A neutral oxygen interstitial defect in rubidium hexafluoroarsenate(V) in R-3 (relative to the pure elements, supercell of 24 atoms) was studied in DFT-PBEsol, where its defect formation energy equals 2.27 eV. Within DFT-PBE, neutral antisite aluminum on the scandium sublattice (site 1 of 2) in ordered Sc0.75Al0.25N in C2/m (relative to the pure elements, supercell of 32 atoms) is found to have a defect formation energy of 1.69 eV. A neutral C-on-Si antisite (site 1 of 4) in MoSi2C3 in P3m1 (48-atom cell, from the pure elements) was studied in DFT-PBEsol, where its defect formation energy equals 3.79 eV. Within DFT-PBEsol, a neutral In vacancy in In2AlGaO6 in P-6m2 (30-atom cell, from the pure elements) is found to have a defect formation energy of 8.91 eV. Within DFT (LDA), neutral antisite bismuth on the indium sublattice (site 1 of 2) in InAlAsBi in Pm (relative to the pure elements, supercell of 32 atoms) (remark: doubtful: it includes the strain energy of another functional's geometry) is found to have a defect formation energy of 0.87 eV. Within DFT-PBE, a neutral Ga vacancy (site 1 of 3) in GaAlN2 in Cm (36-atom cell, from the pure elements) (remark: doubtful: it includes the strain energy of another functional's geometry) is found to have a defect formation energy of 7.24 eV. Within DFT (r2SCAN), a neutral Al vacancy (next to 6 Al and 8 Ru) in Ru2Al3 in I4/mmm (45-atom cell, Ru-rich) is found to have a defect formation energy of 3.35 eV. Within AM05, a neutral Cu vacancy (12-fold site) in Cu2Sb in P4/nmm (24-atom cell, Sb-rich) (remark: doubtful: it includes the strain energy of another functional's geometry) is found to have a defect formation energy of 0.58 eV. Within DFT-PBEsol, a neutral vacant magnesium site (4-fold site) in Mg2AsI in P3m1 (biaxial ε_∥ = -0.75%, (0001) plane in the ordered lattice's basis, cell size 36 atoms, μ_i at pure-element values) is found to have a defect formation energy of 1.61 eV. Within DFT-PBE, neutral interstitial indium in wurtzite indium monophosphide in P63mc (In-rich case, periodic cell with 36 atoms) (remark: doubtful) is found to have a defect formation energy of 2.51 eV. Within DFT-PBE, neutral interstitial carbon in TaSi3C4 in P3m1 (relative to the pure elements, supercell of 32 atoms) is found to have a defect formation energy of 1.89 eV. Within SevenNet-l3i5 (machine-learned potential), a neutral vacant oxygen site (site 1 of 6) in ordered Mg0.5Zn0.5O in P3m1 (relative to the pure elements, supercell of 48 atoms) is found to have a defect formation energy of 6.68 eV. Within DFT-PBEsol, a neutral N-on-C antisite in Hf2Zr2CN3 in P-3m1 (32-atom cell, from the pure elements) is found to have a defect formation energy of -2.32 eV. A neutral Pb vacancy in AgPb in Pm-3m (32-atom cell, Ag-rich) was studied in LAK (remark: doubtful: it includes the strain energy of another functional's geometry), where its defect formation energy equals 0.09 eV. A neutral vacant tellurium site in ordered HgSe0.5Te0.5 in R3m (relative to the pure elements, supercell of 28 atoms) was studied in DFT-PBEsol, where its defect formation energy equals 1.44 eV. A neutral vacant niobium site in ordered Ta0.5Nb0.5Al3 in P4/mmm (relative to the pure elements, supercell of 32 atoms) was studied in DFT (LDA) (remark: doubtful: it includes the strain energy of another functional's geometry), where its defect formation energy equals 2.72 eV. A neutral oxygen interstitial defect in Ta4C3 in R3m (C-rich case, periodic cell with 28 atoms) was studied in DFT (r2SCAN), where its defect formation energy equals -2.59 eV. A neutral vacant iron site in FeCo6Pt in P4/mmm (relative to the pure elements, supercell of 32 atoms) was studied in DFT-PBEsol, where its defect formation energy equals 2.16 eV. Within PBE+D4, neutral interstitial gallium in ordered GaTe0.25Se0.5S0.25 in P3m1 (relative to the pure elements, supercell of 32 atoms) (remark: doubtful: it includes the strain energy of another functional's geometry) is found to have a defect formation energy of 1.24 eV. Within revTPSS, a neutral hydrogen interstitial defect in Hf4CN3 in Pm-3m (relative to the pure elements, supercell of 32 atoms) (remark: doubtful: it includes the strain energy of another functional's geometry) is found to have a defect formation energy of 1.66 eV. Neutral antisite gallium on the indium sublattice (site 1 of 2) in ordered In0.25Ga0.25Al0.5N in Cm (relative to the pure elements, supercell of 32 atoms) was studied in DFT-PBE (remark: doubtful: it includes the strain energy of another functional's geometry), where its defect formation energy equals -1.61 eV. A neutral vacant oxygen site (4-fold site) in ordered In0.5Ga0.5AlO3 in R3 (relative to the pure elements, supercell of 40 atoms) was studied in PW91 (remark: doubtful: it includes the strain energy of another functional's geometry), where its defect formation energy equals 4.43 eV. Within PBE+D3, a neutral hydrogen interstitial defect in rhombohedral diantimony triselenide (Se-rich case, periodic cell with 35 atoms) (remark: doubtful: it includes the strain energy of another functional's geometry) is found to have a defect formation energy of 1.20 eV. Within PET-OMAD-S (machine-learned potential), a neutral vacant thallium site in Li3TlTe3 in Pm-3m (relative to the pure elements, supercell of 28 atoms) is found to have a defect formation energy of 1.41 eV.